We ran EAM (force field) on the (100) surface of TaPt [Pmma] (11.5 Å film) and found that its surface energy per unit area is 1.78 J/m^2.
When the (110) face of Nb<sub>4</sub>RhPt<sub>3</sub> [P4/mmm] (film thickness 7.9 Å) is calculated with PBEsol, the electronic density of states near the Fermi level (within about 0.2 eV) is 1.123 states/eV per atom.
When Sc<sub>4</sub>SnBiN<sub>2</sub> [P-6m2] is calculated with r2SCAN, the electronic density of states near the Fermi level (within about 0.4 eV) is 0.436 states/eV per atom.
When the (100) face of V<sub>2</sub>Co<sub>2</sub>Au [P4/mbm] (film thickness 13.6 Å) is calculated with PBEsol (remark: doubtful: the cells may be in different spin or electronic states, so their differences needn't come from the stated change), the surface energy per unit area is 2.69 J/m^2.
When the (001) face of clinopyroxene CaZnGe<sub>2</sub>O<sub>6</sub> (film thickness 7.9 Å) is calculated with HSE06, the calculated lowest direct band-gap energy E<sub>dir</sub> is 4.502 eV.
When the (010) face of Pb<sub>4</sub>S<sub>3</sub>Se [P2<sub>1</sub>/m] (film thickness 4.2 Å) is calculated with PBEsol, the calculated lowest direct band-gap energy E<sub>dir</sub> is 1.846 eV.
When Y<sub>2</sub>NiAs<sub>2</sub> [P6<sub>3</sub>/mmc] is calculated with PET-OMat-S (machine-learned potential), the K<sub>0</sub> is 92 GPa.
We ran rVV10 on a two-dimensional crystal of SnGeSSe<sub>3</sub> [P2<sub>1</sub>/m] (2-layer stack) and found that its electron affinity is 5.88 eV.